Simulation summary

formula; symmetry; system; method; remark; result
indium gallium oxide (amorphous, 1 In per 2 Ga); -; "O atom (bonded to 1 In and 3 Ga; 3.13 Å from the defect) at an O vacancy holding one H (charge +1; as H on metal; the missing O was bonded to 3 Ga; nearest metals Ga at 1.9 Å, Ga at 2.3 Å, Ga at 2.7 Å, Ga at 2.9 Å and Ga at 2.9 Å)"; r2SCAN; "such values missed their lab check; a learned potential made the glass; the sign means little, as η is near 1"; "NQCC C_Q for ¹⁷O -3.22 MHz; η (EFG) 0.93"
hydroxyl-covered hexagonal La2O3(0001) bearing 10.0 OH groups per square nanometer; -; "surface O atom (bonded to 2 H and 2 La; donating 2 H bonds to O; 0.3 Å above the adsorbate-free surface's top heavy atom) beside reacted HCl (split into Cl (on La) and H (on O)), at a coverage of 0.83/nm²"; r2SCAN+rVV10; "one of several forms of this termination; the surface is metastable, as it has a lower form; other products may be lower"; "shortest O–H bond 0.98 angstrom; longest O–H bond length 1.02 angstrom; shortest O–La bond 2.60 angstrom; longest O–La bond length 3.05 angstrom; minimum hydrogen–acceptor distance in hydrogen bonds donated to oxygen 1.55 angstrom"
clean adatom-covered Si(111)-(2×2) surface; -; "reaction GeH3CH3(g) → GeH2CH3* + H* (dissociative adsorption; GeH2CH3 goes to the Si rest atom and H to the Si adatom) at an adatom and the nearest rest atom (bare Si and bare Si), periodic surface cell, 1.54 nm²"; transition-state theory on HSE06-D3(BJ)//r2SCAN+rVV10; r2SCAN+rVV10 missed its lab check on barriers; "log10 of the gas-surface reaction rate in s⁻¹ per free site at a reactant gas pressure of 1 Torr and 400 °C -0.4; log10 of the gas-surface reaction rate in s⁻¹ per free site at a reactant gas pressure of 1 Torr and 600 °C 0.3; log10 of the gas-surface reaction rate in s⁻¹ per free site at a reactant gas pressure of 1 Torr and 800 °C 0.7; log10 of the gas-surface reaction rate in s⁻¹ per free site at a reactant gas pressure of 1 Torr and 1000 °C 1.0; log10 of the rate coefficient in s⁻¹ for crossing the barrier out of the adsorbed state at 400 °C 6.4; log10 of the rate coefficient in s⁻¹ for crossing the barrier out of the adsorbed state at 600 °C 7.6"
bare β-Si3N4(10-10); -; "surface Si atom (bonded to 3 N, and to N of the adsorbate; 0.4 Å above the adsorbate-free surface's top heavy atom) beside intact adsorbed SiMe3(NMe2), coverage 0.76 per nm²"; HSE06 ΔSCF on r2SCAN+rVV10 geometries; "its lab check passed, but had no case like this; a bond of the surface opens"; "Si 2p3/2 binding energy (referenced to the vacuum level of the adsorbate-free surface, calibrated to one measured line) 107.95 eV; Si 2p3/2 binding energy shift relative to the substrate peak 0.52 eV"
vitreous As2Se3; -; reaction As-Se + HF → As-F + H-Se of one molecule with one As-Se bond, scission of a representative 2.4 Å bond, with 3 Se around the attacked arsenic and 2 As subtending 106° at the leaving selenium; r2SCAN+rVV10; "not checked against measurements; a learned potential made the glass"; E(pre-reaction complex) − E(empty glass) − E(free molecule) -0.34 eV
alpha-Al2O3; R-3c; N_{O}–Zn_{Al} pair, charge -1, spin 1/2, about C1 symmetry, nucleus: O with 3 Al at 1.82 to 1.92 Å and 1 Zn at 1.96 Å, 2.9 Å from the atom with the most spin; HSE06; -; "isotropic ¹⁷O hyperfine constant A_iso -13.5 MHz; A_dip(¹⁷O) (A∥ = A_iso + 2A_dip) -4.68 MHz; ¹⁷O quadrupole coupling constant 2.35 MHz; quadrupole asymmetry parameter 0.36; net spin within the atom's Voronoi cell 0.026 electrons; s-orbital spin population in the atom's PAW sphere 0.002 electrons"
vitreous Hf2Si2O5N2; -; reaction Hf-O + HCl → Hf-Cl + H-O of one molecule with one Hf-O bond, at one representative 2.33 Å Hf–O bond, attacked Hf coordinated by 5 O and 3 N, leaving O by 1 Si and 2 Hf at 92° and 100° to that bond; r2SCAN on r2SCAN+rVV10 geometries; "the same calculation in r2SCAN+rVV10 missed its lab check on reaction energies; a learned potential made the glass; other bonds change too; the search is unsure in glasses with a metal; the molecule falls apart with no barrier; includes a lasting rearrangement of the glass"; energy of the product minus that of the free molecule plus the empty glass 0.61 eV
diamond-cubic Ge; Fd-3m; Ag_{Ge}, at the measured lattice, charge -2, spin 1/2, about Cs symmetry, nucleus: Ag with 4 Ge at 2.43 to 2.48 Å, part of the defect, 2.48 Å from the atom with the most spin; r2SCAN on HSE06 geometries; "probably depends on the cell's size; sensitive to the k-mesh"; net spin within the atom's Voronoi cell 0.133 electrons
O vacancy in the vicinity of the a-SiO2/a-Al2O3 interface; -; at a depth of 5.2 Å in amorphous Al2O3 from interface 1; r2SCAN; "one site in one model; a metastable level in HSE06; includes a wider rearrangement of the stack; the same calculation in HSE06 missed its lab check"; Fermi level above the amorphous Al2O3 VBM at which charge states +1 and 0 have equal formation energy 3.14 eV
ordered ZnSe0.25S0.75; P-43m; P_{Se}, atomically ordered alloy; r2SCAN; this charge state isn't settled; QTAIM charge of the P atom with the defect in the +1 charge state -0.39 e
3C-SiC (F-43m) with S on 3.12% of the Si sites (1.5×10²¹ cm⁻³); -; periodic array of neutral dopants, at the undoped r2SCAN lattice, site symmetry 3m, no spin-orbit coupling; r2SCAN; not checked against measurements; "doping-induced shift of the lowest sublevel of the split valence band edge -0.070 eV; VBM spectral weight (lowest split component) 64 %; shift caused by doping in the second lowest of the levels split from the top of the valence band 0.129 eV; spectral weight of the second-lowest VBM-derived level 27 %"
V; Im-3m; F diffusing interstitially, HF and H2 partial pressures of 1 bar each, dilute-solution approximation, compound formation neglected; r2SCAN+rVV10 + harmonic transition-state theory on rescaled r2SCAN geometries and vibrations; "not checked against measurements; run without spin, though r2SCAN would give the crystal moments"; "base-10 logarithm of the permeability in atoms per meter per second at 100 °C 5.4; base-10 logarithm of the permeability in atoms per meter per second at 400 °C 10.8; base-10 logarithm of the permeability in atoms per meter per second at 800 °C 13.4"
aqueous reaction CH3C(O)OOH + H16GeSi9 (SMILES [SiH2]1[SiH]2[SiH2][SiH]3[SiH2][SiH]1[SiH2][SiH]([SiH2]2)[GeH2]3) → CH3COOH + H16GeOSi9 (SMILES [O]1[GeH2][SiH]2[SiH2][SiH]3[SiH2][SiH]1[SiH2][SiH]([SiH2]3)[SiH2]2); -; 1 M undissociated species in pure water, implicit solvent only; ωB97M-V/C-PCM//B3LYP-D4; checked against only a few measurements; free-energy change ΔG from reactants to products at 25 °C -392.3 kJ/mol
β-Ga2O3; C2/m; Tc on Ga's site, charge +2, spin 1, on the Ga site with 6 O at a mean 2.00 Å, about C1 symmetry, nucleus: O with 2 Ga at 1.87 to 2.02 Å and 1 Tc at 1.95 Å, 1.95 Å from the atom with the most spin; HSE06; -; "smallest-magnitude principal value of the ¹⁷O hyperfine tensor -3.87 MHz; oxygen-17 hyperfine interaction tensor eigenvalue with the middle absolute value 6.19 MHz; ¹⁷O A-tensor eigenvalue of largest magnitude -19.5 MHz; core contribution to the ¹⁷O Fermi contact term 8.06 MHz"
gallium zinc oxide (amorphous, 1 Ga per 5 Zn); -; "O atom (of a hydroxyl; neighbours Zn at 2.01 Å (which has 4 O), Zn at 2.04 Å (4 O), Zn at 2.24 Å (5 O); H at 0.987 Å; 0.99 Å from the defect) at interstitial H (charge -1; as a hydroxyl; nearest metals Zn at 2.3 Å, Zn at 2.3 Å, Ga at 2.4 Å, Zn at 2.4 Å and Zn at 2.6 Å)"; HSE06 on r2SCAN geometries; "such values missed their lab check; a learned potential made the glass; it may ionize in a larger cell; metals trap two of the electrons, and in HSE06 such forms are almost never as stable as charge +1"; "NQCC C_Q for ¹⁷O -4.57 MHz; η (EFG) 0.85"
Br solute atom in the [001]-tilt Σ5 (310) symmetric grain boundary of bcc Mo; -; most stable interstitial segregation site, A = 0.78 nm² per solute atom; r2SCAN; this method missed its lab check; solute segregation energy, referenced to a substitutional site in bulk Mo (negative values favour segregation) -0.51 eV
pristine palladium (111) substrate; -; "Al atom (in C2H6Al; bonded to 2 C, and to 3 Pd of the surface) of the adsorbed product of the step AlMe3 → AlMe2* + Me*, at a coverage of 0.95/nm²"; RPBE ΔSCF on r2SCAN+rVV10 geometries; "not checked against measurements; the product may have lower forms"; core-level Al 2p3/2 binding-energy shift (relative to Al bonded to 3 C in gaseous AlMe3, after adding the adsorbate-free surface's work function) -1.57 eV
single In atom adsorbed on the pristine β-Mo2N(001) surface; -; -; rev-vdW-DF2; the same calculation in r2SCAN+rVV10 missed its lab check on metal adatoms; E_ads (vs. isolated atom, negative = bound) -2.934 eV
cubic BAs; F-43m; As_{B}, μ_tot(q = +2) = 0 μB, μ_tot(q = +1) = 1 μB; HSE06; such energies were too low in their lab check; "vertical luminescence energy for conduction-band electron capture, initial defect charge +2 0.92 eV; vertical electron photoionization energy of the defect in charge state +1 1.06 eV; vertical emission energy for radiative capture of a hole by the defect in charge state +1 0.76 eV; optical ionization energy (vertical) for hole detrapping from charge +2 0.91 eV"
Ti3SiC2; P6_3/mmc; vacancy-mediated Mo diffusion, substitutional on the Si site, paired with V_Si; r2SCAN; -; "Bader charge of Mo in the lowest-energy configuration -0.61 e; magnetic moment of the molybdenum atom in the minimum-energy configuration 0.03 μ_B; relaxation volume Ω_rel of the lowest-energy state 4.2 Å^3; shortest Mo-Ti distance in the lowest-energy state 2.63 angstrom; shortest Mo-Si distance in the lowest-energy state 2.70 angstrom"
h-BN-like bulk Al0.67Sc0.33N (layers kept flat) with 2.08% cation-site Zn and 2.08% anion-site O substitution; -; fully relaxed, single Al31Sc16ZnN47O SQS; HSE06 on r2SCAN+rVV10 geometries; this method missed its lab check; calculated energy gap (counting any defect levels) 2.79 eV
pristine copper (100) substrate; -; Cl atom (bonded to 4 Cu of the surface) of reacted SiCl4 (split into Cl3Si (on Cu) and Cl (on Cu)), at a coverage of 0.99/nm²; RPBE ΔSCF on r2SCAN+rVV10 geometries; "its lab check passed, but had no case like this; other products may be lower"; EB(Cl 2p3/2) (EF = 0, calibrated to one experimental line) 198.72 eV
amorphous In-Ga-Zn oxide (In:Ga:Zn = 2:1:3); -; O atom (neighbours Zn at 1.94 Å (which has 5 O), Zn at 1.94 Å (4 O), In at 2.15 Å (6 O), In at 2.28 Å (5 O)), defect-free, quenched sample 4, 1 eV broadening, energy scale calibrated to ZnO's measured peak; r2SCAN with half a core hole; "such values missed their lab check; a learned potential made the glass"; "onset energy of the oxygen K-edge NEXAFS spectrum at the 0.25 Mb level 531.67 eV; intensity-weighted mean energy of the O K-edge absorption (528–548 eV) 538.82 eV; E_peak (O K-edge XAS, peak 1 of 2) 533.1 eV; energy of the 2nd of 2 peaks in the O K-edge XANES 537.4 eV"
pristine (111) facet of Ni; -; ordered monolayer of the phosphonic acid C2H7O3P (R-PO(OH)2 → RPO3H* + ½ H2, R = ethyl), 4.81 molecules per square nanometre, with 1 in the computational cell; optB88-vdW on rev-vdW-DF2 geometries; not checked against measurements; monolayer formation energy per molecule from the uncoated substrate and the vapor (negative values favorable) -1.79 eV
amorphous In-Ga oxide (In:Ga = 2:1); -; "H atom (neighbours Ga at 1.57 Å (which has 4 O), In at 2.10 Å (3 O); nearest O at 2.41 and 2.69 Å) at an O vacancy holding one H (charge -1; as H on metal; the missing O was bonded to 1 In and 2 Ga; nearest metals In at 1.5 Å, Ga at 2.1 Å, Ga at 2.1 Å, In at 3.2 Å and Ga at 3.4 Å)"; LAK on r2SCAN geometries; "such values missed their lab check, which had only other elements; a learned potential made the glass; the structure isn't a minimum in HSE06; it may ionize in a larger cell; metals trap two of the electrons, and in HSE06 such forms are almost never as stable as charge +1"; "quadrupolar coupling C_Q(²H) 0.082 MHz; η (EFG) 0.14"
second transition state in the aqueous cleavage of the Si-O bond of Si(OH)2F-OH by H2F3⁻; -; "3 further explicit waters, etchant at 1 mol/L, associative path; at this point: 3 H transfers"; B3LYP-D4/C-PCM; -; "Si(central)–O(leaving) bond length 1.716 angstrom; imaginary-mode frequency νi (magnitude) 509 cm⁻¹"
decomposition of chemisorbed or physisorbed CHNH2 to surface-bound CNH2 and H on Co/Si-terminated CoSi2(110); -; -; harmonic transition-state theory on rev-vdW-DF2; this method missed its lab check on barriers; "log10 k_fwd (s⁻¹) at 200 °C 4.8; log10 k_fwd (s⁻¹) at 300 °C 6.4; log10 k_fwd (s⁻¹) at 400 °C 7.5; log10 of the reverse reaction rate per site in s⁻¹ at unit coverages and 300 °C 8.9"
diffusion of the pair of substitutional Cu and a vacancy on Rh sites along the Σ5 (310)[001] symmetric tilt grain boundary in CsCl-type RhAl; -; -; r2SCAN; not checked against measurements; "migration barrier along [001] 2.13 eV; migration barrier along [1-30] 4.63 eV; minimum migration barrier over directions, relative to the bulk value -1.41 eV; migration barrier in the easiest direction minus the bulk's, plus the segregation energy -2.77 eV"
reactant complex (RC) of the protolysis ScBr3(g) + PH3(g) → Sc(PH2)Br2(g) + HBr(g); -; multiplicity: singlet; ωB97M-V//ωB97X-D3(BJ); not checked against measurements; enthalpy at 298 K with respect to the infinitely separated reactants -88.9 kJ/mol
Ga vacancy decorated with H near the interface of a pseudomorphic Al0.25Ga0.75N layer on GaN(0001); -; 4.2 Å into the Al0.25Ga0.75N from interface 1, the Ga face, (0001), of GaN against Al0.25Ga0.75N; r2SCAN; "one site in one model; not checked against measurements"; E_pass (vs. H2 molecules, EF at GaN midgap, exothermic if negative) -2.50 eV
clean TiN(100) slab; -; C atom (bonded to F, and to N and 2 Ti of the surface) of intact adsorbed CF, at a coverage of 0.86/nm²; RPBE ΔSCF on r2SCAN+rVV10 geometries; "not checked against measurements; at best metastable, as a reacted form is lower"; XPS chemical shift of C 1s vs. C bonded to 4 H in CH4(g) (adsorbate-free surface work function added) -3.29 eV
w-AlN; -; Ti_{Al}–Zn_{Al} pair, charge +1, spin 1/2, about Cs symmetry, nucleus: Zn with 4 N at 1.95 to 2.21 Å, part of the defect, 2.21 Å from the atom with the most spin; PBEsol on HSE06 geometries; the isotropic part lacks core polarization; "a_iso(⁶⁷Zn) -20.4 MHz; ⁶⁷Zn anisotropic hyperfine constant b (A∥ = a + 2b) 7.64 MHz"